Calculated properties

- hydroxylated α-Al₂O₃ (0001) facet with bridge-bonded OH at a surface concentration of 15.3/nm², Ti atom (bonded to 4 Br, and to 3 O of the surface) of intact adsorbed TiBr4, θ = 0.73 nm⁻²: r2SCAN ΔSCF on r2SCAN+rVV10 geometries (remark: not checked against measurements; less sure for a transition metal in a compound) initial-state component of the Ti 2p3/2 binding energy shift with respect to Ti coordinated by 4 Br atoms in gaseous TiBr₄ -0.91 eV